Simulation summary

| Formula | Symmetry | System | Method | Remark | Vertical emission energy if radiative (electron capture at charge +2) [eV] |
|---|---|---|---|---|---|
| monoclinic hafnium dioxide | P21/c, #14 | H-N pair (H(i)–N(O)), on the O site with 3 Hf neighbours at a mean 2.08 Å, net spin 0 μB at charge +2 and 1 μB at charge +1 | DD-r2SCAN | a lower electronic state was found; one charge is never the lowest (negative U); such values missed their lab check | 0.52 |